Compound  Space group  System  Theory  Remark  Result
In2GaAlO6  Cm  -3% biaxial strain in the (001) plane  GGA-PBEsol  -  lattice constant a 11.90 Å; b-axis length 3.104 Å; cell length c 6.043 Å; ρ_calc 6.314 g/cm^3; mean NN distance 1.906 Å; minimum distance from In to its nearest neighbors 2.027 Å
RbCd4As3  R-3m, No. 166  +2% biaxial strain parallel to (0001)  PET-OMat-S (machine-learned potential)  -  total energy per atom referenced to zero strain 5.268 meV/atom; avg. in-plane stress (+ = tension) 1.449 GPa
RbPbI2Br  P4/mmm, No. 123  pressurized to 3 GPa  GW (G₀W₀@PBE)  -  theoretical lowest direct bandgap 1.643 eV
InGaS2  P-6m2, No. 187  -  GW (G₀W₀@PBE)  -  theoretical lowest direct bandgap 1.944 eV
SnGeS4  -  sheet, +2% uniaxial strain in its plane, at right angles to a shortest lattice vector  DFT-LDA  -  theoretical band-gap energy 0.73 eV
Ge3Si3N8  Pm  -1.5% uniaxial strain along [010]  GGA-PBEsol  -  me* 0.39 m_0
Hg3ZnTe4  P-4m2, No. 115  -  Stillinger-Weber (force field)  -  lowest zone-center optical phonon frequency (negative if imaginary) 35.20 cm-1
InB7N7P  Imm2, No. 44  -  DFT-LDA  -  mean atomic volume 10.7 Å3/atom
CsPbClBr2  P4/mmm, No. 123  -  SevenNet-l3i5 (machine-learned potential)  -  C44 4.55 GPa
NiCo2AgAl2  P-4m2  -  DFT-LDA  doubtful: it includes the strain energy of another functional's geometry  formation energy 0.39 eV per atom
Bi2Sb2SeTe2S3  -  sheet  GGA-PBE  -  ionization potential (IP) 5.36 eV
LaAgO2  R-3m  -  SevenNet-l3i5 (machine-learned potential)  -  C44 9.76 GPa; Poisson's ratio (Voigt–Reuss–Hill average) 0.385